DFT results

formula  system  method  remark  areal density of contacts from the film's Sc to the electrode's Ru [per nm²]  shortest length of contacts from the film's Sc to the electrode's Ru [Å]  mean length of contacts from the film's Sc to the electrode's Ru [Å]
a shorted capacitor of wurtzite Al0.67Sc0.33N (0001) between Ru(0001) electrodes  8 cation planes thick, ordered alloy with zigzag chains of the rarer cation, hcp Ru strained to fit the film, abrupt single-domain model, with 1/3 N added for each outermost cation at its top interface, polarized toward the top interface, at the interface that the polarization points toward  r2SCAN+rVV10  not checked against measurements  13.3  2.87  3.31